gallium nitride, interstitial Be complexed with Fe replacing Ga, charge +1, Cs symmetry, local vibrational mode: the highest of 7 by r2SCAN meta-GGA => proportion of the vibrational mode's kinetic energy localised on the beryllium of the defect 0.69, fraction of the mode's kinetic energy on an N atom 1.64 Å from the defect's Be (larger fraction of 2 such atoms) 0.14, proportion of the vibrational mode's kinetic energy carried by an N neighbour 1.64 Å away from the Be of the defect (lesser share of 2 such neighbours) 0.13, inclination to the c axis of the motion of the beryllium atom in the defect 90 °